Simulation summary

[DFT (r2SCAN)] Al4PtCo2 (C2/m, #12), R-3m order with 100% unlike pairs: lattice constant a = 7.065 Å, lattice constant b = 4.079 Å, lattice constant c = 6.928 Å, density = 7.445 g/cm³, mean distance to the nearest neighbour = 2.425 Å
[DFT (r2SCAN)] Hg2Pb2SeTe3 (R-3m, #166): lattice constant a = 4.405 Å, lattice constant c = 43.09 Å, density = 8.788 g/cm³, mean distance to the nearest neighbour = 3.083 Å
[DFT (r2SCAN)] Ti2HfMoC4 (C2/m): lattice constant a = 10.33 Å, lattice constant b = 3.120 Å, lattice constant c = 5.401 Å, density = 8.106 g/cm³, mean distance to the nearest neighbour = 2.176 Å, β of the conventional cell = 100.2 °
[r²SCAN+D3(BJ)] SnW2S6 (P3m1, #156): lattice constant a = 3.302 Å, lattice constant c = 18.45 Å, density = 6.467 g/cm³, mean distance to the nearest neighbour = 2.462 Å, shortest distance from Sn to its first shell of neighbours = 2.513 Å, longest distance from Sn to its first shell of neighbours = 2.514 Å
[r²SCAN+rVV10] ScSb3Se6 (R-3m, #166), -1% biaxial strain in the (0001) plane: lattice constant a = 3.948 Å, lattice constant c = 116.9 Å, density = 5.583 g/cm³, mean distance to the nearest neighbour = 2.769 Å, shortest distance from Sc to its first shell of neighbours = 2.622 Å, longest distance from Sc to its first shell of neighbours = 2.859 Å
[HSE06+D3] C6H2B2Cl2S4 (P-1), at 2 GPa: lattice constant a = 3.802 Å, lattice constant b = 6.864 Å, lattice constant c = 9.779 Å, density = 1.976 g/cm³, mean distance to the nearest neighbour = 1.484 Å, mean distance from the S site to its 2 nearest neighbours = 1.756 Å
[DFT (r2SCAN)] Cd2Mg2SeTe3 (Amm2, #38): lattice constant a = 4.523 Å, lattice constant b = 9.061 Å, lattice constant c = 12.73 Å, density = 4.678 g/cm³, mean distance to the nearest neighbour = 2.713 Å
[DFT (PBEsol)] Ni3Pt5Co2 (C2/m, #12), +0.8% biaxial strain in the (001) plane: lattice constant a = 8.211 Å, lattice constant b = 3.811 Å, lattice constant c = 8.310 Å, density = 16.22 g/cm³, mean distance to the nearest neighbour = 2.596 Å, shortest distance from Pt to its first shell of neighbours = 2.594 Å